formula	space group	case	measured	theory	remark	result
indium aluminum phosphide InAlP$_2$	I-42d, #122	-	-	a search for surface states (r2SCAN)	may differ on a face or cut of like energy	calculated energy depth to which empty surface states extend into the bandgap 0.32 eV; calculated band gap narrowing due to occupied surface states 0.00 eV; calculated energy range of the band gap covered by surface states 0.32 eV
Mg$_2$CdTeSe$_2$	Cmc2$_1$, #36	-	-	HSE06	-	calculated VBM–CBM gap 2.82 eV
holmium indium telluride HoInTe$_2$	R-3m, #166	-	-	r2SCAN+rVV10	-	atomic volume 33.0 Å³/atom
intermetallic Nb$_2$W$_5$	R-3m, #166	-	-	r2SCAN	-	shear modulus G 119 GPa; modulus of elasticity 313 GPa
lithium copper oxide Li$_2$CuO$_2$	Immm, #71	neutral O vacancy (VO)	-	r2SCAN+U	-	change in net magnetic moment per vacancy 2 Bohr magnetons
Al$_2$SbP	I-42d, #122	-	-	r2SCAN	-	calculated VBM–CBM gap 1.52 eV
CdGa4Sb4Te	R3m	-	-	r2SCAN	-	bulk elastic modulus 50 GPa
intermetallic CaPd$_3$Cu$_2$	P6/mmm, #191	-	-	r2SCAN	-	atomic volume 16.8 Å³/atom
lithium chromium oxide Li$_8$CrO$_6$	P6$_3$cm, #185	-	-	r2SCANh	the magnetic order is undecided	total magnetic moment per atom 0.00 μB per atom
intermetallic CeZrIn$_6$	P4/mmm, #123	(1 1 3) surface plane	-	r2SCAN+rVV10	-	surface energy 1.00 J/m^2
nickel platinum fluoride NiPtF$_6$	R-3, #148	(01-15) surface plane	-	r2SCAN+rVV10	-	surface energy 0.94 J/m^2
intermetallic CaPtGa	Pnma, #62	(1 0 1) surface plane	-	r2SCAN	-	r2SCAN-calculated hydrogen adsorption energy ΔE_H -0.41 eV; r2SCAN-calculated sulfur adsorption energy ΔE_S -2.15 eV; E$_{ads}$(H) − E$_{ads}$(S) (r2SCAN) 1.74 eV
zinc-blende GeSi	F-43m	face: (1 1 0)	-	a search for surface states (r2SCAN)	-	calculated energy range of the band gap covered by surface states 0.78 eV
intermetallic ScCo$_{47}$Ga$_{16}$	Fmm2, #42	-	-	r2SCAN	-	bulk elastic modulus 177 GPa
CuBiSbAs	P4/mmm, #123	-	-	r2SCAN	-	shear modulus G 23 GPa; modulus of elasticity 63 GPa
intermetallic BaAg$_2$In$_2$	Pnma, #62	(0 1 3) surface plane	-	r2SCAN	-	surface energy 0.69 J/m^2
Mg3Pd3Zn2	R3m	(10-10) surface	-	r2SCAN	-	surface energy 1.12 J/m^2
Hg$_2$Nb$_2$O$_7$ pyrochlore	-	-	band gap 1.8 eV	HSE06	-	calculated E$_g$ (direct) 2.69 eV; bandgap calculated with spin–orbit coupling (SOC) 1.99 eV
paramelaconite (Cu$_4$O$_3$)	-	(1 0 0) surface plane	-	r2SCAN	-	ionization energy 5.47 eV
SrSiTeO$_6$	P312, #149	-	-	derived from HSE06, and from the study of self-trapping (r2SCAN, with the carrier's self-interaction removed), with any spin-orbit correction	-	calculated band gap (including any spin-orbit correction) minus the self-trapped electron level depth 3.34 eV
CuAsTe	Pnma, #62	-	-	PBEsol	-	total magnetic moment per atom 0.00 μB per atom
intermetallic Sc$_2$MgHf	Pmm2, #25	-	-	PBEsol	-	crystal density 5.43 g cm⁻³; signed distance to the hull of all other phases (positive above) 117 meV atom⁻¹; DOS at E$_F$ 1.61 per eV per atom
cadmium beryllium selenide CdBe$_2$Se$_3$	Cmc2$_1$, #36	carriers: holes	-	HSE06	-	HSE06 hole effective mass along the lightest direction 0.51 m_0; maximum effective mass of holes over all directions with the HSE06 hybrid functional 1.21 m_0; assured m*$_{DOS}$,h (HSE06) 0.63 m_0; N$_v$*K* for holes (HSE06) 0.9; assured hole Fermi surface complexity factor (HSE06) 0.9; minimum same-k energy spacing between the topmost valence band and the next near the valence band maximum in HSE06 0.06 eV
NaCaLaRuO$_6$	Pc, #7	-	-	r2SCAN	-	shear modulus G 48 GPa; modulus of elasticity 124 GPa
intermetallic Ir$_3$Al$_5$	C2/c, #15	neutral Ir vacancy (VIr), Ir-rich conditions	-	r2SCAN	-	energy of formation 1.60 eV
intermetallic La$_{27}$RuIr$_{17}$	P1, #1	-	-	r2SCAN	the magnetic order is undecided	total magnetic moment per atom 0.03 μB per atom
scandium zirconium oxide Sc$_3$ZrO	Cm, #8	(2 0 1) surface plane	-	r2SCAN	-	surface energy 1.46 J/m^2
intermetallic Ag$_2$ZnAl	Pmm2, #25	-	-	r2SCAN	-	ΔE$_f$ -0.02 eV/atom
titanium rhenium boride Ti$_{11}$ReB$_{24}$	R-3m, #166	-	-	r2SCAN	-	calculated VBM–CBM gap 0.00 eV
NiVO4	C2/c	-	-	r2SCAN	-	ΔE$_f$ -1.86 eV/atom
sodium lutetium telluride NaLuTe$_2$	R-3m, #166	-	-	HSE06	-	calculated VBM–CBM gap 1.96 eV
Y17CoZr6O36	P1	-	-	HSE06	-	calculated VBM–CBM gap 1.33 eV